crystal & case & functional & remark & free surface segregation energy E$_{seg}$ (bulk Mo substitutional reference, most stable site on either fracture surface, exothermic negative) [eV] \\
\hline
Sb located at the Σ5 (001) twist grain boundary of bcc Mo & A = 0.99 nm² per solute & r²SCAN & not checked against measurements & -3.70 \\